Calculated properties

1. RhAl in Pm-3m, free-standing 1.55 nm diameter [111] nanowire, 74 atoms per repeat, as Al37Rh37, 300 K, current along the wire: PBEsol on rescaled r2SCAN geometries (remark: not checked against measurements; a slightly lower magnetic state may exist; the k-mesh may miscount a channel) ballistic conductance Gb 8.87 G₀, ballistic conductance per unit cross-sectional area 0.364 ×10¹⁵ S/m², ballistic conductance per unit area relative to bulk 0.847, CRTA conductivity divided by the bulk value at identical τ 0.255
2. cobalt disilicide in Fm-3m, no. 225, unsupported nanowire of diameter 0.87 nm with its axis along [110], made, 18 atoms per unit cell, composition Co6Si12, T = 300 K, transport along the wire axis: r²SCAN (remark: not checked against measurements) ballistic conductance Gb 5.05 G₀, ballistic conductance per unit cross-sectional area 0.653 ×10¹⁵ S/m², ballistic conductance per unit area relative to bulk 0.818, CRTA conductivity divided by the bulk value at identical τ 0.520
3. copper in Fm-3m, no. 225, unsupported nanowire of diameter 0.99 nm with its axis along [111], made, longitudinal transport at 300 K, 42 atoms per period: PBEsol on rescaled r2SCAN geometries (remark: not checked against measurements) G_ball (ΔEF = -0.2 eV) 9.77 G₀, G_ball (ΔEF = -0.1 eV) 11.0 G₀, G_ball (ΔEF = +0.1 eV) 8.06 G₀, G_ball (ΔEF = +0.2 eV) 10.3 G₀
4. iridium in Fm-3m, no. 225, unsupported nanowire of diameter 0.63 nm with its axis along [110], made, longitudinal transport at 300 K, 6 atoms per period: r²SCAN (remark: not checked against measurements; the relaxation wasn't fully converged; magnetic here, unlike the bulk, perhaps spuriously; functionals differ widely on its moments) ballistic conductance Gb 7.76 G₀, ballistic conductance per unit cross-sectional area 1.91 ×10¹⁵ S/m², ballistic conductance per unit area relative to bulk 0.952, CRTA conductivity divided by the bulk value at identical τ 0.634, majority-spin fraction of the ballistic conductance 38 %
5. Ta in Im-3m, free-standing 1.24 nm diameter [111] nanowire, 19 atoms per repeat, 300 K, current along the wire: PBEsol on rescaled r2SCAN geometries (remark: not checked against measurements; functionals differ widely on its moments) G_ball (ΔEF = -0.2 eV) 12.3 G₀, G_ball (ΔEF = -0.1 eV) 15.9 G₀, G_ball (ΔEF = +0.1 eV) 14.0 G₀, G_ball (ΔEF = +0.2 eV) 12.0 G₀
6. iridium monosilicide in Pnma, no. 62, unsupported nanowire of diameter 0.47 nm with its axis along [010], made, 4 atoms per unit cell, composition Ir2Si2, T = 300 K, transport along the wire axis: PBEsol on rescaled r2SCAN geometries (remark: not checked against measurements) G_ball (ΔEF = -0.2 eV) 1.23 G₀, G_ball (ΔEF = -0.1 eV) 1.03 G₀, G_ball (ΔEF = +0.1 eV) 1.98 G₀, G_ball (ΔEF = +0.2 eV) 2.01 G₀
7. moly disilicide in I4/mmm, no. 139, unsupported nanowire of diameter 0.47 nm with its axis along [110], made, 6 atoms per unit cell, composition Mo2Si4, T = 300 K, transport along the wire axis: PBEsol on rescaled r2SCAN geometries (remark: not checked against measurements; partly reconstructed from the ideal cut; functionals differ widely on its moments; its moments gain little, and may vanish with more k-points; very sensitive to the Fermi level) G_ball (ΔEF = -0.2 eV) 2.96 G₀, G_ball (ΔEF = -0.1 eV) 2.67 G₀, G_ball (ΔEF = +0.1 eV) 1.02 G₀, G_ball (ΔEF = +0.2 eV) 1.12 G₀
8. IrAl in Pm-3m, free-standing 0.96 nm diameter [111] nanowire, 28 atoms per repeat, as Al14Ir14, 300 K, current along the wire: r²SCAN (remark: not checked against measurements; magnetic here, unlike the bulk, perhaps spuriously; functionals differ widely on its moments; another spin state competes; the k-mesh may miscount a channel) G_ball (ΔEF = -0.2 eV) 5.43 G₀, G_ball (ΔEF = -0.1 eV) 5.35 G₀, G_ball (ΔEF = +0.1 eV) 3.76 G₀, G_ball (ΔEF = +0.2 eV) 4.16 G₀